Q: What does r2SCAN with semicore states give for a Ga atom (bonded to 5 O at 1.86 to 2.03 Å) in In-Ga-O in the amorphous phase (In:Ga at. ratio 1:5) (defect-free, quenched sample 4) (remark: such values missed their lab check; a learned potential made the glass)?
A: The nuclear quadrupole coupling constant C_Q of ⁷¹Ga is -13.5 MHz.

Q: What does HSE06 on r2SCAN geometries give for a Ga atom (bonded to 5 O; 3.53 Å from the defect) at an O vacancy holding one H (charge -1; as H on metal; the missing O was bonded to 1 In, 2 Ga and 1 Zn; nearest metals In at 1.6 Å, Ga at 2.0 Å, Ga at 2.1 Å, Zn at 2.7 Å and Ga at 3.5 Å) in amorphous In-Ga-Zn oxide (In:Ga:Zn = 2:3:1) (remark: such values missed their lab check; a learned potential made the glass; it may ionize in a larger cell; metals trap two of the electrons, and in HSE06 such forms are almost never as stable as charge +1)?
A: The nuclear quadrupole coupling constant C_Q of ⁷¹Ga is 8.8 MHz.